Relaxed structures from a DFT study of the reaction Si-C + H2 → Si-H + H-C of one molecule with one Si-C bond in hydrogenated amorphous silicon carbonitride (SiCN:H) with 21% H (modelled as Si46N32C26H28)

They can include metastable forms, forms that only their symmetry keeps from distorting, and reference structures, such as a clean host or a free molecule. Many lattices were held, and may come from another functional. Learned potentials proposed many of the starting structures, and made any amorphous part.

A cell of the film with the gas or its products, at a minimum along the reaction's path (26 C, 30 H, 32 N and 46 Si atoms), relaxed in r2SCAN+rVV10:
134
Lattice="11.2786 -0.0256 -0.1867 -0.0251 11.1966 0.0234 -0.1869 0.023 10.8884" pbc="T T T"
H 9.566 6.548 -0.087
N 6.551 1.055 0.2
Si 1.885 2.652 0.221
Si 4.685 0.864 0.319
Si 3.619 5.723 0.278
H 0.33 6.15 0.375
Si 7.03 5.45 0.478
H 2.376 7.99 0.53
C 0.819 1.129 0.613
Si 0.479 4.704 0.629
C 3.417 7.673 0.709
H 1.508 0.311 0.894
Si 9.079 2.985 0.914
N 7.655 3.924 1.005
C 2.315 4.378 1.032
Si 6.915 8.339 1.033
N 7.646 9.943 1.003
H 5.159 4.142 1.055
C 5.23 5.248 1.124
N 10.429 4.029 1.395
N 7.736 6.838 1.422
H 10.514 10.368 1.373
Si 10.706 0.631 1.601
H 4.512 0.978 1.774
H 7.113 3.644 1.82
Si 7.478 0.224 1.855
C 8.935 1.389 1.945
N 5.725 8.538 2.25
H 2.549 1.276 2.379
Si 4.025 8.217 2.412
Si 2.627 3.908 2.8
Si 5.163 5.475 2.996
C 2.701 2.06 3.112
Si 10.475 4.514 3.053
Si 8.097 6.417 3.098
C 11.207 1.016 3.311
H 9.42 8.998 3.281
N 9.836 6.104 3.38
N 3.347 9.577 3.387
N 6.919 5.132 3.481
N 4.144 6.884 3.472
Si 9.544 1.789 3.696
H 3.624 1.861 3.651
C 0.98 4.167 3.743
N 4.063 4.345 3.696
C 6.709 10.811 3.664
Si 6.527 8.866 3.765
N 9.3 3.509 3.886
Si 1.143 2.271 4.067
C 10.012 9.007 4.207
Si 4.713 10.434 4.296
H 7.048 2.738 4.469
C 7.584 7.53 4.475
Si 10.728 10.746 4.52
Si 7.749 4.024 4.585
Si 10.567 7.212 4.557
Si 2.506 9.625 5.024
H 5.487 2.955 5.13
Si 4.281 7.417 5.117
C 5.351 8.921 5.119
C 9.378 0.721 5.208
N 0.875 6.852 5.168
Si 1.162 5.148 5.284
Si 7.661 0.041 5.35
H 5.872 1.224 5.362
H 10.519 3.763 5.431
Si 4.174 4.642 5.423
C 3.596 11.162 5.539
Si 8.774 8.426 5.575
N 5.142 6.027 5.703
C 0.924 10.412 5.68
N 1.297 2.118 5.771
H 4.063 2.442 5.913
C 4.912 3.137 6.043
Si 6.795 6.402 5.96
Si 2.009 0.628 6.108
N 6.561 1.102 6.103
C 11.077 4.42 6.114
N 2.681 5.016 6.123
C 2.927 8.154 6.127
N 9.75 7.066 6.171
C 7.83 4.886 6.32
C 7.876 9.766 6.508
Si 6.202 9.033 6.699
Si 9.65 5.38 6.797
Si 1.398 7.44 6.8
H 3.53 8.576 6.944
Si 9.748 1.028 7.033
Si 0.676 3.033 7.087
Si 5.874 2.18 7.28
N 6.651 7.48 7.327
Si 3.956 11 7.336
H 8.418 1.285 7.554
Si 0.586 10.245 7.557
N 5.057 9.767 7.701
N 10.729 2.2 7.788
N 0.617 8.582 7.833
N 10.226 10.725 7.805
C 2.146 0.17 7.938
Si 2.595 4.982 7.899
N 1.358 6.16 7.975
H 11.08 8.185 8.133
C 4.615 1.28 8.183
C 2.118 3.259 8.195
Si 8.634 10.044 8.195
Si 7.7 4.401 8.253
N 9.428 4.595 8.413
N 6.96 2.805 8.491
H 5.336 9.814 8.667
Si 2.941 1.706 8.75
H 4.312 6.376 8.946
H 1.116 6.529 8.891
N 8.663 8.47 8.95
H 5.11 0.783 9.015
Si 7.169 7.492 8.978
Si 10.187 3.186 9.112
H 1.577 3.553 9.105
H 3.416 8.617 9.138
H 5.947 5.684 9.221
N 7.592 11.097 9.229
H 4.509 4.644 9.328
C 3.778 5.467 9.267
C 7.015 5.684 9.475
Si 7.511 1.605 9.697
H 9.129 8.493 9.859
H 9.484 6.297 10.116
N 9.016 2.406 10.165
N 0.311 3.589 10.238
C 6.094 8.421 10.183
Si 4.244 8.757 10.354
H 0.331 0.902 10.465
N 3.16 1.847 10.494
Si 6.499 10.376 10.46
N 4.666 10.457 10.672

A cell of the film with the gas or its products, at a minimum along the reaction's path (26 C, 30 H, 32 N and 46 Si atoms), relaxed in r2SCAN+rVV10:
134
Lattice="11.2786 -0.0256 -0.1867 -0.0251 11.1966 0.0234 -0.1869 0.023 10.8884" pbc="T T T"
N 6.596 1.066 0.198
Si 1.91 2.694 0.232
Si 4.736 0.867 0.32
Si 3.661 5.765 0.318
H 0.163 6.173 0.273
H 2.405 8.013 0.548
C 0.866 1.154 0.616
Si 0.454 4.753 0.612
C 3.446 7.703 0.736
Si 7.231 5.438 0.846
H 1.575 0.345 0.873
Si 9.115 2.959 0.971
C 2.312 4.447 1.047
N 7.692 9.941 1.01
H 5.236 4.195 1.096
Si 6.963 8.344 1.071
N 7.663 3.816 1.243
C 5.311 5.301 1.162
N 10.436 4.068 1.413
H 10.63 10.344 1.396
Si 10.787 0.611 1.621
N 7.829 6.939 1.611
H 4.556 0.947 1.778
Si 7.545 0.216 1.869
H 7.044 3.354 1.902
C 9.021 1.345 1.963
N 5.75 8.58 2.264
H 2.594 1.319 2.386
Si 4.052 8.261 2.433
Si 2.651 3.957 2.814
Si 5.198 5.529 3.038
C 2.756 2.107 3.114
Si 10.519 4.535 3.079
Si 8.17 6.498 3.228
H 9.475 9.009 3.311
N 3.36 9.617 3.401
C 0.009 1.045 3.513
N 6.962 5.21 3.515
N 9.887 6.115 3.47
N 4.175 6.933 3.498
H 3.692 1.917 3.633
Si 9.622 1.787 3.705
N 4.09 4.392 3.714
C 6.776 10.843 3.662
C 1.021 4.192 3.771
Si 6.563 8.915 3.773
N 9.363 3.5 3.882
Si 1.203 2.294 4.089
C 10.064 9.027 4.239
Si 4.73 10.481 4.295
H 7.08 2.772 4.389
Si 7.813 4.042 4.533
C 7.624 7.602 4.536
Si 10.782 10.76 4.544
Si 10.628 7.246 4.612
H 5.578 3.033 5.141
Si 4.327 7.462 5.142
C 5.378 8.983 5.112
Si 2.541 9.65 5.051
C 9.444 0.747 5.223
N 0.933 6.876 5.208
Si 7.726 0.079 5.348
H 5.942 1.276 5.294
Si 1.208 5.169 5.319
Si 4.21 4.674 5.445
H 10.553 3.796 5.452
Si 8.823 8.47 5.624
C 3.623 11.197 5.555
N 5.187 6.059 5.705
C 0.962 10.424 5.721
N 1.329 2.139 5.797
H 4.143 2.46 5.862
Si 6.849 6.445 5.917
C 4.971 3.171 6.042
Si 2.037 0.65 6.138
N 6.586 1.118 6.066
C 11.119 4.443 6.14
C 7.916 4.9 6.212
N 2.725 5.035 6.165
N 9.802 7.11 6.215
C 2.978 8.185 6.162
C 7.936 9.832 6.524
Si 6.252 9.122 6.669
Si 9.698 5.414 6.805
Si 1.456 7.46 6.839
H 3.586 8.612 6.972
Si 9.785 1.014 7.061
Si 0.694 3.045 7.114
N 6.713 7.58 7.227
Si 5.902 2.168 7.261
Si 3.986 11.024 7.353
H 8.445 1.232 7.561
Si 0.633 10.256 7.596
N 5.105 9.804 7.706
N 10.733 2.219 7.81
N 10.271 10.714 7.845
Si 2.613 4.996 7.943
N 0.688 8.597 7.886
C 2.183 0.19 7.968
Si 7.721 4.336 8.037
N 1.375 6.172 8.001
H 5.821 5.66 8.105
C 4.645 1.304 8.193
C 2.136 3.27 8.223
Si 8.676 10.012 8.225
N 7.04 2.75 8.432
N 9.404 4.616 8.412
H -0.128 8.221 8.369
H 5.382 9.856 8.672
Si 2.977 1.729 8.776
C 6.659 5.605 8.808
H 1.139 6.541 8.918
Si 7.107 7.448 8.896
H 5.157 0.816 9.021
H 4.331 6.371 9.029
N 8.652 8.398 8.951
Si 10.18 3.218 9.129
H 1.59 3.561 9.132
H 3.48 8.6 9.144
C 3.763 5.483 9.332
N 7.65 11.076 9.256
H 4.483 4.656 9.404
Si 7.558 1.598 9.692
H 6.231 5.164 9.699
H 9.07 8.41 9.887
N 9.025 2.433 10.199
N 0.313 3.617 10.247
C 6.136 8.364 10.213
Si 4.291 8.748 10.37
H 0.366 0.937 10.47
N 3.205 1.878 10.518
Si 6.551 10.366 10.471
H 7.934 5.593 10.575
N 4.723 10.454 10.661

A cell of the film after the reaction (26 C, 30 H, 32 N and 46 Si atoms), relaxed in r2SCAN+rVV10:
134
Lattice="11.2786 -0.0256 -0.1867 -0.0251 11.1966 0.0234 -0.1869 0.023 10.8884" pbc="T T T"
N 6.536 1.069 0.099
Si 1.875 2.694 0.2
Si 4.703 0.892 0.287
Si 3.678 5.775 0.269
H 0.046 6.136 0.266
H 8.441 5.222 0.512
H 2.377 7.996 0.467
C 0.855 1.138 0.593
Si 0.381 4.724 0.597
C 3.423 7.717 0.678
H 1.582 0.337 0.825
Si 9.031 2.886 0.966
C 2.27 4.461 0.999
Si 6.914 8.362 1.031
N 7.637 9.96 0.972
H 5.116 4.186 1.212
C 5.254 5.287 1.218
N 7.446 3.46 1.282
Si 7.188 5.181 1.316
N 10.38 3.999 1.418
H 10.695 10.296 1.419
Si 10.806 0.572 1.619
N 7.827 7.059 1.597
H 4.552 1.002 1.748
H 6.837 2.802 1.761
Si 7.561 0.159 1.906
C 9.038 1.266 1.953
N 5.692 8.576 2.245
H 2.575 1.314 2.363
Si 3.986 8.311 2.384
Si 2.61 3.961 2.762
Si 5.05 5.618 3.048
C 2.743 2.114 3.075
Si 10.507 4.526 3.058
Si 8.237 6.625 3.174
N 7.075 5.24 3.266
H 9.477 9.018 3.295
N 9.918 6.136 3.438
N 3.326 9.661 3.381
C 0.014 1.048 3.507
N 4.018 6.986 3.463
H 3.69 1.941 3.581
Si 9.617 1.77 3.684
C 1.01 4.202 3.745
N 4.026 4.409 3.693
Si 6.532 8.893 3.744
C 6.765 10.82 3.66
N 9.36 3.487 3.876
Si 1.204 2.303 4.072
C 10.059 9.031 4.229
H 7.004 2.846 4.294
Si 4.713 10.483 4.28
Si 7.812 4.064 4.448
C 7.606 7.603 4.541
Si 10.776 10.764 4.533
Si 10.64 7.256 4.603
Si 2.524 9.67 5.042
H 5.54 3.031 5.09
Si 4.277 7.481 5.103
C 5.352 8.97 5.09
C 9.425 0.73 5.201
H 5.951 1.297 5.25
N 0.939 6.893 5.214
Si 7.705 0.061 5.34
Si 1.213 5.186 5.294
H 10.569 3.797 5.415
Si 4.186 4.668 5.408
C 3.639 0.009 5.52
N 5.208 6.05 5.513
Si 8.817 8.476 5.607
C 0.95 10.436 5.715
N 1.342 2.161 5.779
H 4.106 2.464 5.826
Si 6.827 6.46 5.927
N 6.589 1.147 6.029
C 4.941 3.169 5.995
Si 2.028 0.663 6.127
C 11.123 4.455 6.102
C 7.866 4.919 6.162
N 2.729 5.065 6.153
N 9.79 7.109 6.193
C 2.97 8.202 6.166
C 7.899 9.805 6.519
Si 6.211 9.089 6.665
Si 9.685 5.405 6.755
Si 1.453 7.474 6.85
Si 9.777 1.034 7.027
H 3.585 8.636 6.965
Si 0.694 3.066 7.094
Si 5.882 2.191 7.22
N 6.599 7.524 7.275
Si 3.972 11.042 7.342
H 8.439 1.285 7.525
Si 0.614 10.271 7.587
N 5.09 9.824 7.686
N 10.746 2.214 7.779
N 10.249 10.736 7.815
Si 2.644 5.011 7.929
N 0.66 8.61 7.877
C 2.168 0.208 7.955
Si 7.699 4.383 8.033
N 1.413 6.191 8.016
C 4.627 1.33 8.16
C 2.125 3.3 8.211
Si 8.654 10.057 8.209
N 9.414 4.578 8.316
N 6.989 2.809 8.395
H -0.16 8.236 8.354
H 5.377 9.84 8.651
Si 2.961 1.751 8.754
H 4.452 6.343 8.945
H 1.159 6.552 8.932
Si 7.147 7.508 8.919
N 8.664 8.462 8.927
H 5.141 0.856 8.993
Si 10.155 3.201 9.093
H 1.572 3.598 9.113
H 3.442 8.62 9.098
C 7.109 5.685 9.19
N 7.618 11.115 9.211
H 4.565 4.621 9.35
C 3.867 5.471 9.273
H 6.11 5.515 9.582
Si 7.501 1.633 9.651
H 9.093 8.456 9.858
H 7.793 5.431 10.008
N 8.979 2.445 10.164
N 0.272 3.6 10.226
C 6.101 8.424 10.168
Si 4.259 8.778 10.32
Si 6.5 10.423 10.441
H 0.337 0.925 10.45
N 3.177 1.905 10.491
N 4.655 10.477 10.643

A cell of the film with the gas or its products, at a minimum along the reaction's path (26 C, 30 H, 32 N and 46 Si atoms), relaxed in r2SCAN+rVV10:
134
Lattice="11.2932 -0.0652 0.0186 -0.0687 11.1147 0.2766 0.0202 0.2723 11.0325" pbc="T T T"
N 8.771 1.572 0.203
C 5.44 1.437 0.422
N 8.206 5.838 0.431
Si 1.413 2.765 0.497
N 2.624 10.994 0.521
Si 6.888 9.15 0.619
C 5.203 9.827 0.722
Si 9.848 2.866 0.806
C 4.51 4.492 0.829
Si 2.887 5.462 0.906
N 11.022 10.875 0.907
H 10.795 7.322 0.993
N 11.159 6.396 1.208
Si 4.282 8.242 1.157
H 9.144 8.957 1.283
C 8.479 9.838 1.32
C 5.955 7.344 1.398
N 0.051 2.338 1.521
Si 4.527 2.737 1.494
C 2.771 2.254 1.583
Si 5.686 0.114 1.76
Si 2.747 0.455 1.917
Si 5.593 5.394 1.924
H 10.542 4.287 2.129
Si 8.326 5.37 2.114
Si 11.26 0.619 2.187
C 9.535 3.938 2.288
N 6.947 4.395 2.313
H 2.447 2.744 2.511
N 7.007 0.354 2.682
N 3.477 8.334 2.712
C 2.212 5.758 2.821
Si 0.35 6.24 2.815
N 1.392 0.111 2.92
Si 8.39 10.712 3.031
N 7.998 6.851 3.087
C 4.159 11.119 3.118
C 5.025 2.76 3.323
Si 6.277 7.351 3.275
C 9.88 0.743 3.361
H 11.168 4.921 3.38
C 4.986 5.999 3.497
Si 6.802 3.262 3.632
Si 9.741 2.632 3.659
Si 3.425 6.887 3.666
H 1.733 3.204 3.942
Si 4.075 9.474 3.852
C 10.705 7.312 4.06
H 11.16 8.311 4.138
N 5.741 8.812 4.121
Si 4.571 1.171 4.246
N 8.164 2.565 4.307
Si 4.79 4.356 4.346
Si 2.148 4.567 4.309
Si 8.84 7.623 4.378
C 8.535 9.561 4.614
Si 1.742 11.046 4.901
N 6.303 4.196 4.965
N 2.807 9.658 5.079
Si 6.717 9.796 5.211
C 5.869 0.31 5.342
C 2.979 1.242 5.256
H 2.576 2.234 5.434
N 10.464 3.035 5.356
N 3.52 4.47 5.45
N 1.031 5.206 5.36
Si 9.662 10.985 5.356
H 6.68 1.018 5.535
N 3.397 7.151 5.46
Si 0.004 6.579 5.597
N 7.902 6.795 5.669
Si 8.809 2.65 5.905
H 0.233 0.974 5.994
Si 7.019 5.259 5.982
C 0.166 11.026 5.961
H 3.259 0.86 6.244
H 5.403 0.125 6.326
Si 2.551 8.439 6.275
N 8.875 0.896 6.397
Si 0.209 4.116 6.4
H 7.673 7.471 6.405
N 8.13 4.087 6.58
Si 3.848 5.851 6.557
C 0.821 7.889 6.58
H 6.698 9.158 6.563
H 0.056 8.642 6.794
H 0.341 10.491 6.901
N 5.639 5.757 7.017
C 10.633 5.539 7.104
Si 9.187 4.692 7.733
Si 0.76 6.571 7.873
H 2.385 0.729 7.983
H 2.104 1.42 7.995
N 1.119 3.616 7.957
H 6.813 7.831 8.017
Si 8.826 1.086 8.133
C 2.633 6.03 8.086
C 3.128 8.846 8.079
H 4.23 8.871 8.171
C 9.618 2.798 8.328
Si 6.566 6.42 8.32
H 2.798 9.872 8.303
H 4.49 3.382 8.353
H 6.437 0.986 8.535
N 8.16 5.692 8.688
N 7.294 1.228 9.028
Si 2.455 4.438 8.975
H 4.321 0.37 9.145
H 8.977 2.928 9.203
Si 11.226 3.055 9.167
N 4.12 3.811 9.206
H 10.396 10.618 9.198
Si 2.521 7.533 9.347
N 9.546 11.086 9.507
C 0.618 7.206 9.565
H 8.085 8.82 9.613
H 0.963 10.61 9.648
H 11.238 8.001 9.685
N 5.85 6.212 9.85
N 0.985 2.092 10.112
Si 5.363 4.559 10.223
Si 8.387 4.932 10.222
N 6.981 3.81 10.319
N 7.348 8.559 10.255
C 10.245 4.35 10.41
Si 1.148 0.408 10.528
H 4.296 7 10.546
Si 4.37 0.351 10.627
Si 7.118 2.106 10.555
C 1.735 4.751 10.822
Si 0.191 5.815 10.764
Si 6.911 7.074 10.94
Si 9.504 0.221 10.98
C 3.366 7.381 11.019

A cell of the film with the gas or its products, at a minimum along the reaction's path (26 C, 30 H, 32 N and 46 Si atoms), relaxed in r2SCAN+rVV10:
134
Lattice="11.2932 -0.0652 0.0186 -0.0687 11.1147 0.2766 0.0202 0.2723 11.0325" pbc="T T T"
N 8.876 1.474 0.153
Si 9.424 10.887 0.295
C 5.522 1.413 0.387
N 8.238 5.773 0.445
Si 1.481 2.748 0.491
N 2.666 10.978 0.504
Si 6.913 9.071 0.691
C 5.248 9.807 0.741
Si 9.914 2.805 0.799
C 4.578 4.466 0.827
Si 2.95 5.448 0.903
N 11.071 10.82 0.886
H 10.896 7.363 0.962
N 11.214 6.424 1.194
Si 4.33 8.221 1.169
C 6.001 7.311 1.424
H 9.15 8.863 1.437
N 0.12 2.289 1.502
Si 4.596 2.71 1.482
C 8.492 9.751 1.451
C 2.837 2.231 1.571
Si 5.744 0.113 1.755
Si 2.798 0.432 1.905
Si 5.645 5.365 1.941
H 10.592 4.233 2.129
Si 8.38 5.318 2.124
Si 0.017 0.649 2.161
C 9.586 3.877 2.294
N 6.992 4.359 2.341
H 2.523 2.727 2.5
N 7.059 0.394 2.681
N 3.528 8.318 2.722
C 2.257 5.752 2.813
Si 0.392 6.269 2.802
N 1.447 0.087 2.917
N 8.058 6.808 3.103
Si 8.411 10.697 3.089
C 4.211 11.113 3.114
C 5.057 2.734 3.328
Si 6.333 7.316 3.297
C 9.933 0.718 3.369
H 11.148 4.978 3.371
C 5.035 5.969 3.516
Si 6.83 3.222 3.65
Si 9.783 2.605 3.679
Si 3.479 6.874 3.675
Si 4.14 9.467 3.845
H 1.763 3.205 3.936
C 10.768 7.375 4.036
H 11.19 8.39 4.076
N 5.801 8.796 4.121
Si 4.601 1.151 4.263
N 8.197 2.527 4.321
Si 2.191 4.566 4.298
Si 4.823 4.327 4.359
Si 8.888 7.615 4.387
C 8.566 9.552 4.664
Si 1.795 11.034 4.902
N 6.325 4.141 5.001
N 2.894 9.672 5.083
Si 6.749 9.769 5.247
C 3.004 1.244 5.282
N 1.073 5.241 5.322
C 5.892 0.284 5.359
H 2.589 2.239 5.398
N 10.492 3.042 5.358
Si 9.712 10.972 5.374
N 3.549 4.468 5.456
N 3.467 7.157 5.464
H 6.706 0.986 5.564
Si 0.113 6.669 5.558
N 7.922 6.788 5.672
H 0.279 0.99 5.945
Si 8.813 2.642 5.909
Si 7.037 5.244 5.986
C 0.22 11.027 5.962
H 3.24 0.9 6.303
Si 2.658 8.466 6.287
N 8.876 0.844 6.423
Si 0.237 4.187 6.385
H 7.654 7.482 6.379
N 8.196 4.125 6.577
Si 3.899 5.856 6.56
C 0.93 7.95 6.571
H 6.698 9.129 6.594
H 5.348 11.211 6.614
H 0.164 8.704 6.772
H 0.41 10.55 6.931
C 10.69 5.674 7.022
N 5.681 5.758 7.027
H 9.907 2.541 7.42
Si 9.241 4.901 7.667
Si 0.831 6.619 7.851
N 1.177 3.694 7.953
H 6.773 7.877 8.04
C 2.699 6.058 8.082
C 3.214 8.873 8.098
Si 9.032 0.602 8.204
H 4.312 8.909 8.22
H 10.444 1.073 8.32
H 6.778 1.285 8.284
C 9.783 3.203 8.281
H 4.533 3.379 8.334
Si 6.593 6.455 8.334
H 2.868 9.896 8.309
N 8.208 5.781 8.703
H 8.934 2.824 8.837
N 7.533 1.195 8.968
Si 2.521 4.462 8.96
H 4.347 0.349 9.13
Si 0.033 3.21 9.182
N 4.176 3.809 9.191
Si 2.589 7.546 9.351
H 10.27 10.089 9.472
C 0.68 7.206 9.56
H 0.998 10.665 9.571
H 0.002 8.061 9.678
H 8.152 8.864 9.742
N 9.337 10.463 9.675
N 5.895 6.18 9.862
N 1.052 2.096 10.088
Si 5.431 4.524 10.213
Si 8.458 4.91 10.197
N 7.062 3.762 10.254
N 7.379 8.517 10.307
Si 1.19 0.407 10.496
Si 7.24 2.056 10.508
C 10.305 4.342 10.465
H 4.359 6.988 10.549
Si 4.425 0.321 10.613
C 1.796 4.745 10.822
Si 0.25 5.813 10.772
Si 6.96 7.029 10.959
C 3.427 7.368 11.021
